compound; space group; system; theory; remark; result
Ga4P2AsSb; Cm; (010) surface, 8.0 Å film; DFT (PBEsol); -; "mean distance to the nearest neighbour 2.387 Å; distance between the film's outermost nuclei 7.010 Å; shortest distance between two atoms 2.322 Å"
orthorhombic MoVS4; Pmmn; nanosheet, 1-layer; PBE+D3(BJ); -; "mean distance to the nearest neighbour 2.357 Å; height between the outermost atoms 3.069 Å; lattice constant a 3.149 Å; lattice constant b 5.470 Å"
trigonal CrMoCN(11-20) surface; P3m1; t_film = 4.2 Å; DFT (PBE); doubtful; "mean distance to the nearest neighbour 1.958 Å; distance between the film's outermost nuclei 2.765 Å; shortest distance between two atoms 1.876 Å"
rhombohedral Cu4Al3(11-20) surface; R-3m; t_film = 6.7 Å; DFT (PBEsol); -; "mean distance to the nearest neighbour 2.484 Å; distance between the film's outermost nuclei 5.710 Å; shortest distance between two atoms 2.384 Å"
Y2CoAgSb2; R3m; (11-20) surface, 6.8 Å film; DFT (PBEsol); -; "mean distance to the nearest neighbour 2.650 Å; distance between the film's outermost nuclei 5.583 Å; shortest distance between two atoms 2.516 Å"
orthorhombic Pt2GeSi(010) surface; Pmc21; t_film = 18.0 Å; DFT (PBEsol); -; "mean distance to the nearest neighbour 2.423 Å; distance between the film's outermost nuclei 16.59 Å; shortest distance between two atoms 2.341 Å"
marcasite iron ditelluride(010) surface; Pnnm; t_film = 18.5 Å; DFT (PBEsol); doubtful; "mean distance to the nearest neighbour 2.483 Å; distance between the film's outermost nuclei 17.34 Å; shortest distance between two atoms 2.389 Å"
PtSeTe; P3m1; (11-20) surface, 7.8 Å film; DFT (PBEsol); -; "mean distance to the nearest neighbour 2.512 Å; distance between the film's outermost nuclei 5.989 Å; shortest distance between two atoms 2.411 Å"
monoclinic Te11Se(001) surface; C2; t_film = 5.9 Å; DFT (PBEsol); -; "mean distance to the nearest neighbour 2.920 Å; distance between the film's outermost nuclei 3.462 Å; shortest distance between two atoms 2.854 Å"
wurtzite gallium antimonide(10-10) surface; P63mc; t_film = 14.9 Å; DFT (PBEsol); -; "mean distance to the nearest neighbour 2.624 Å; distance between the film's outermost nuclei 13.01 Å; shortest distance between two atoms 2.569 Å"
titanium monosilicide; -; film with its surfaces parallel to the (100) planes, approx. thickness 10 Å, V instead of the outermost Si; DFT (PBEsol); doubtful; "mean distance to the nearest neighbour 2.309 Å; distance from a replaced site to the nearest atom of the rest of the film 1.918 Å"
InGaP2; P3m1; (11-20) surface, 4.0 Å film; r2SCAN meta-GGA; -; "mean distance to the nearest neighbour 2.339 Å; distance between the film's outermost nuclei 2.604 Å; shortest distance between two atoms 2.286 Å"
gallium(III) oxide; -; film with its surfaces parallel to the (100) planes, approx. thickness 12 Å, In instead of the outermost Ga; DFT (PBE); -; "mean distance to the nearest neighbour 1.899 Å; height between the outermost atoms 10.61 Å; distance from a replaced site to the nearest atom of the rest of the film 2.117 Å"
orthorhombic TiVGe4(110) surface; F222; t_film = 8.6 Å; DFT (PBE); -; "mean distance to the nearest neighbour 2.551 Å; distance between the film's outermost nuclei 7.818 Å; shortest distance between two atoms 2.517 Å"
orthorhombic In2NP(110) surface; Pmc21; t_film = 13.3 Å; DFT (PBEsol); -; "mean distance to the nearest neighbour 2.223 Å; distance between the film's outermost nuclei 12.02 Å; shortest distance between two atoms 2.030 Å"
trigonal CaBe2As2(11-20) surface; P-3m1; t_film = 7.6 Å; DFT-LDA; -; "mean distance to the nearest neighbour 2.337 Å; distance between the film's outermost nuclei 5.901 Å; shortest distance between two atoms 2.163 Å"
B2 RuAl; Pm-3m; (110) surface, 10.6 Å film; DFT (PBE); -; "mean distance to the nearest neighbour 2.589 Å; distance between the film's outermost nuclei 8.457 Å; shortest distance between two atoms 2.583 Å"
LiAlO2; P41212; (001) surface, 9.4 Å film; DFT (PBE); -; "mean distance to the nearest neighbour 1.777 Å; distance between the film's outermost nuclei 8.040 Å; shortest distance between two atoms 1.676 Å"
tetragonal zirconium dioxide(100) surface; -; t_film = 8.9 Å; DFT-LDA; -; "mean distance to the nearest neighbour 2.029 Å; distance between the film's outermost nuclei 7.199 Å; shortest distance between two atoms 1.984 Å"
cubic BeCo2Si(110) surface; Fm-3m; t_film = 3.8 Å; DFT (PBEsol); -; "mean distance to the nearest neighbour 2.245 Å; distance between the film's outermost nuclei 1.981 Å; shortest distance between two atoms 2.225 Å"
karrooite (MgTi2O5); Cmcm; (001) surface, 4.9 Å film; DFT-LDA; -; "mean distance to the nearest neighbour 1.801 Å; distance between the film's outermost nuclei 4.001 Å; shortest distance between two atoms 1.675 Å"
tetragonal PtPdSi(100) surface; I-4m2; t_film = 6.0 Å; DFT (PBEsol); -; "mean distance to the nearest neighbour 2.402 Å; distance between the film's outermost nuclei 3.990 Å; shortest distance between two atoms 2.392 Å"
tetragonal Au4NI(100) surface; I-4m2; t_film = 3.6 Å; r2SCAN meta-GGA; -; "mean distance to the nearest neighbour 2.120 Å; distance between the film's outermost nuclei 3.029 Å; shortest distance between two atoms 2.016 Å"
orthorhombic PtNiGeSi(100) surface; Pmn21; t_film = 3.5 Å; DFT (PBEsol); -; "mean distance to the nearest neighbour 2.358 Å; distance between the film's outermost nuclei 2.906 Å; shortest distance between two atoms 2.319 Å"